Simulation summary

When tetragonal Al4 Gd1 In2 Y1 in P4/mmm, tetragonal is calculated with r2SCAN+SOC, the average DOS within approximately ±0.2 eV of the Fermi level is 0.363 states/eV per atom, the largest single-site spin moment (m_max) is 6.819 μB and the largest single-atom μ_orb (magnitude) is 0.016 μB.
We ran DFT-r2SCAN on tetragonal O1 Rb1 S2 V2 in P4/mmm, tetragonal (cell parameters taken from CsV2S2O) and found that its bulk modulus is 48 GPa.